Compound, System, Functional, Remark, Result
a (110) superlattice of rock-salt SrO and BaO, "3 and 1 cation planes in turn, stress-free, space group Pmmm, pseudocubic axes a ≤ b, single domain at 0 K and fixed strain", DFT (LDA), not checked against measurements, dielectric constant perpendicular to the layers from a finite difference between ±1 MV/cm 28.1; induced dipole moment per unit volume perpendicular to the layers at 1 MV/cm 2.40 μC/cm2; stored energy density at an out-of-plane field of 1 MV/cm 1.20 J/cm³
SrTiO3 crystallized in a perovskite lattice, "(001) film at +3% biaxial strain, space group Ima2, pseudocubic axes a ≤ b, single domain at 0 K and fixed strain", DFT (LDA), "the same calculation in r2SCAN+rVV10 missed its lab check; the cell is polar, so this may be a frozen ferroelectric's response; omits the quantum motion that keeps real SrTiO3 non-polar", ΔD/(ε0 ΔE) normal to the film between E = ±1 MV/cm 61.4; electric-field-induced polarisation normal to the film plane at 1 MV/cm 5.35 μC/cm2; out-of-plane energy storage density at 1 MV/cm 2.67 J/cm³